{"formula": "orthorhombic NbTaTi2Si4", "sg": "Pmm2, no. 25", "xc": "DFT-r2SCAN", "density of states within about 0.2 eV of the Fermi energy [states/eV per atom]": 0.484}
{"formula": "monoclinic Pt2NiCu3", "sg": "Cm, no. 8", "case": "-1% biaxial strain in the (001) plane", "xc": "DFT-PBEsol", "remark": "doubtful: the average over energy may be far from the value at the Fermi level itself, and can even change the other way", "density of states within about 0.2 eV of the Fermi energy [states/eV per atom]": 0.742}
{"formula": "trigonal AuTlSeTe", "sg": "P3m1, no. 156", "case": "at 2 GPa", "xc": "DFT-r2SCAN", "remark": "doubtful", "density of states within about 0.2 eV of the Fermi energy [states/eV per atom]": 0.295}
{"formula": "trigonal BiTaS2Se2", "sg": "P3m1, no. 156", "case": "at 4.5 GPa", "xc": "PBE+D3(BJ)", "density of states within about 0.2 eV of the Fermi energy [states/eV per atom]": 0.669}
{"formula": "tetragonal V2CoAu", "sg": "P4/mmm, no. 123", "xc": "DFT-PBE", "density of states within about 0.2 eV of the Fermi energy [states/eV per atom]": 1.396, "Fermi velocity averaged over the Fermi surface [10⁵ m/s]": 2.370}
{"formula": "trigonal SbAlAs2", "sg": "P3m1, no. 156", "xc": "DFT-PBEsol", "remark": "doubtful", "density of states within about 0.2 eV of the Fermi energy [states/eV per atom]": 0.139}
{"formula": "monoclinic TaNbMoSi6", "sg": "P2, no. 3", "case": "+1% uniaxial strain along [001]", "xc": "DFT-PBEsol", "density of states within about 0.2 eV of the Fermi energy [states/eV per atom]": 0.309, "energy relative to the unstrained structure [meV/atom]": 1.356, "σ (uniaxial, tension positive) [GPa]": 3.315}
{"formula": "orthorhombic TaNbAsP", "sg": "Imm2, no. 44", "case": "+1.6% uniaxial strain along [010], other dimensions held", "xc": "r2SCAN+rVV10", "density of states within about 0.2 eV of the Fermi energy [states/eV per atom]": 0.137}
{"formula": "cubic MoV2", "sg": "Fd-3m, no. 227", "xc": "vdW-DF-cx", "density of states within about 0.2 eV of the Fermi energy [states/eV per atom]": 0.638}
{"formula": "cubic ScSb", "sg": "Fm-3m, no. 225", "case": "on the lattice of ScBi", "xc": "rSCAN", "density of states within about 0.2 eV of the Fermi energy [states/eV per atom]": 0.144}
{"formula": "Fe3Ag3Ga2", "sg": "Pmmm", "case": "+3.38% shear strain between [010] and [001]", "xc": "DFT-r2SCAN", "density of states within about 0.2 eV of the Fermi energy [states/eV per atom]": 0.659, "spin polarization near EF [%]": -53.22, "largest local spin magnetic moment μ_spin [μB]": 2.949}
{"formula": "monoclinic HfTi3Si4", "sg": "Pm, no. 6", "xc": "DFT-PBEsol", "density of states within about 0.2 eV of the Fermi energy [states/eV per atom]": 0.289}